Simulation summary

1. bare Mo(110) vs. amorphous Si3N4, NH2 and NH densities 4.3 and 4.3 nm⁻², initial uptake of MoCl5 after the inhibitor bis(dimethylamino)dimethylsilane (100 Pa; a full layer wherever it stays), precursor partial pressure 10 Pa: transition-state theory on rev-vdW-DF2//r2SCAN+rVV10 (no better than guessing on published processes) (remark: this method missed its lab check on sticking probabilities; first steps on ideal surfaces, not a film's selectivity; one patch of a glass that a learned potential made; the limits are for a further step that takes 1 s or no time; the slab has a lower form; this approach missed its lab check on selectivity; uptake on Mo(110) is rough; uptake on Si3N4 may be too high) lower limit of log10 of the uptake rate on Mo(110) over that on Si3N4 (550 °C) 0.4, upper limit of log10 of the uptake rate on Mo(110) over that on Si3N4 (550 °C) 1.4